{"compound": "Ru(0001) slab with an ordered (2×2) overlayer of O adatoms in threefold hcp positions (¼ monolayer)", "system": "Cl atom (in a molecule with no bond to the surface; bonded to 2 F) of intact adsorbed ClF3, coverage 0.99 per nm²", "method": "r²SCAN on r²SCAN+rVV10 geometries", "remark": "partly dissociated, with a bond stretched by over 18%; at best metastable, as a reacted form is lower; a charge-transfer final state, so the main line may lie higher", "Bader charge of Cl with the core hole (hole charge included) [e]": 0.87, "ΔN_Bader of the adsorbate (core-hole state minus ground state, overestimates charge transfer)": 1.16}
{"compound": "pristine (001) facet of C54-type TiSi2", "system": "Cl atom (in ClMoO2; bonded to Mo, and to Ti of the surface) of reacted MoO2Cl2 (split into ClMoO2 (on Si and Ti) and Cl (on Ti)), coverage 0.64 per nm²", "method": "r²SCAN on r²SCAN+rVV10 geometries", "remark": "the thin slab distorts; the surface is metastable, as it has a lower form; other products may be lower", "initial-state Bader charge of Cl (no core hole) [e]": -0.65, "Bader charge of Cl with the core hole (hole charge included) [e]": -0.07, "ΔN_Bader of the adsorbate (core-hole state minus ground state, overestimates charge transfer)": 0.63}
{"compound": "bare Ta(110) surface", "system": "Cl atom (bonded to 3 Ta of the surface) of reacted HCl (split into Cl (on Ta) and H (on Ta)), coverage 0.81 per nm²", "method": "r²SCAN on r²SCAN+rVV10 geometries", "remark": "other products may be lower", "initial-state Bader charge of Cl (no core hole) [e]": -0.72, "Bader charge of Cl with the core hole (hole charge included) [e]": -0.17, "ΔN_Bader of the adsorbate (core-hole state minus ground state, overestimates charge transfer)": 0.45}
{"compound": "baddeleyite (zirconia)", "system": "O_i-Cl_O complex, charge +1, on the O site with 3 Zr at 2.05 to 2.16 Å, atom: Cl with 4 Zr at 2.45 to 2.93 Å and 10 O at 2.59 to 3.10 Å, part of the defect", "method": "r²SCAN", "ground-state partial charge on chlorine from Bader analysis [e]": -0.68}
{"compound": "amorphous SiO2 surface at a coverage of 4.1 OH per nm²", "system": "Cl atom (bonded to Nb; Cl-Nb 2.33 Å; one of 4 alike) of intact adsorbed NbCl5, coverage 0.69 per nm²", "method": "r²SCAN on r²SCAN+rVV10 geometries", "remark": "one small patch, and a learned potential made the glass; the surface is metastable, as it has a lower form", "initial-state Bader charge of Cl (no core hole) [e]": -0.51, "Bader charge of Cl with the core hole (hole charge included) [e]": 0.08, "ΔN_Bader of the adsorbate (core-hole state minus ground state, overestimates charge transfer)": 0.07, "range (max − min) of Cl 2p3/2 shifts over like atoms in the initial-state approximation [eV]": 0.29}
{"compound": "amorphous HfO2 surface at a coverage of 6.7 OH per nm²", "system": "Cl atom (bonded to 3 F, and to O of the surface) of intact adsorbed ClF3, coverage 0.84 per nm²", "method": "r²SCAN on r²SCAN+rVV10 geometries", "remark": "one small patch, and a learned potential made the glass; at best metastable, as a reacted form is lower; less sure, as electrons probably drifted into a level that the hole pulls down", "Bader charge of Cl with the core hole (hole charge included) [e]": 1.10, "ΔN_Bader of the adsorbate (core-hole state minus ground state, overestimates charge transfer)": 0.55}
{"compound": "bare α-Al2O3(0001)", "system": "Cl atom (in Cl5Si2; bonded to Si, and to Al of the surface; Cl-Si 2.20 Å, Cl-surface Al 2.51 Å; one of 2 alike) of reacted Si2Cl6 (split into Cl5Si2 (on Al and O) and Cl (on Al)), coverage 0.73 per nm²", "method": "r²SCAN on r²SCAN+rVV10 geometries", "remark": "other products may be lower", "initial-state Bader charge of Cl (no core hole) [e]": -0.76, "Bader charge of Cl with the core hole (hole charge included) [e]": -0.05, "ΔN_Bader of the adsorbate (core-hole state minus ground state, overestimates charge transfer)": 0.13, "range (max − min) of Cl 2p3/2 shifts over like atoms in the initial-state approximation [eV]": 0.20}
{"compound": "bare Ir(111) surface", "system": "Cl atom (in Cl2In; bonded to In) of reacted InCl3 (split into Cl2In (on Ir) and Cl (on Ir)), coverage 0.98 per nm²", "method": "r²SCAN on r²SCAN+rVV10 geometries", "remark": "other products may be lower; a charge-transfer final state, so the main line may lie higher", "Bader charge of Cl with the core hole (hole charge included) [e]": 0.06, "ΔN_Bader of the adsorbate (core-hole state minus ground state, overestimates charge transfer)": 0.75}